formula & case & theory & remark & net adsorbate charge (Bader partitioning of the electron density) [e] & adsorbate-induced work function change [eV] & highest-frequency harmonic mode of the adsorbate [1/cm] \\
\hline
O2 adsorbed on Ru(10-15) precovered with 0.6 cymene per nm² & 1.69 nm² cell, cymene: p-cymene & rev-vdW-DF2 & an adsorbed state may be short-lived; it may split as it lands; the search may have missed a lower arrangement of the layer & -0.86 & 0.28 & 611 \\